We ran DFT-PBEsol on VSi3C4 (P3m1) and found that its average DOS within approximately ±0.4 eV of the Fermi level is 0.278 states/eV per atom, its spin polarization near the Fermi level is 35.36 % and its largest on-site spin moment is 0.682 μB.

When a sheet of Al3BN4 is calculated with DFT-r2SCAN (remark: doubtful: the cell and its end members may not have kept one structure), the mixing energy relative to isostructural BN and AlN sheets is 202.8 meV per atom.

We ran PBE+D3(BJ) on neutral Ta_Mo (site 2 of 2) in ReMo2TaS8 (Pmm2) (calculated in a cell of 24 atoms) and found that its mean radial shift ⟨Δr⟩ of the defect's first neighbours (negative if inward) is 0.026 Å and its largest displacement of a host atom is 0.033 Å.

We ran SevenNet-l3i5 (machine-learned potential) on Ba4F4ICl3 (I4mm) and found that its Voigt–Reuss–Hill shear modulus is 12.07 GPa, its Hill-averaged Young's modulus is 31.93 GPa, its highest Γ-point phonon frequency of the simulation cell is 268.1 cm-1, its mixing energy relative to BaFI and BaFCl in the P4/nmm structure is 21.82 meV per atom, its Poisson's ratio (Voigt–Reuss–Hill average) is 0.323 and its longitudinal wave velocity of the polycrystalline aggregate is 3.186 km s⁻¹.

When GeSiCSn (P3m1) is calculated with DFT-PBE, the average volume per atom is 19 Å³ per atom.

When neutral Si_Co (site 2 of 2) in Co2VTiSi2 (Pmn21) (relative to the pure elements, supercell of 24 atoms) is calculated with PW91 (remark: doubtful: it includes the strain energy of another functional's geometry), the formation enthalpy is 0.8 eV.

We ran DFT-PBE on neutral V_Cd in AlCdBaSi2 (P3m1) (calculated in a cell of 30 atoms) and found that its average DOS within approximately ±0.4 eV of the Fermi level is 0.353 states/eV per atom.

We ran PET-OMat-S (machine-learned potential) on neutral Si_Ge (site 3 of 3) in GeSi3 (P3m1) (48-site supercell, μ_Si at the Si-rich limit) and found that its formation enthalpy is 0.1 eV.

When the (11-20) Zn2SrAs2 surface (P-3m1) (film thickness 6.4 Å) is calculated with DFT-PBE, the ionisation energy is 3.9 eV.

We ran DFT-r2SCAN on a two-dimensional crystal of BiSb5Te9 (Cm) (layer count 2) and found that its calculated bandgap is 0.7 eV.

When the (11-20) GaBSb2 surface (P3m1) (film thickness 7.9 Å) is calculated with DFT-PBEsol, the calculated bandgap is 0.3 eV.

We ran DFT-PBEsol on Nb2TaHf2CN4 (Cm) and found that its average distance between Nb and its 6 nearest neighbours is 2.236 Å and its average distance between Ta and its 6 nearest neighbours is 2.210 Å.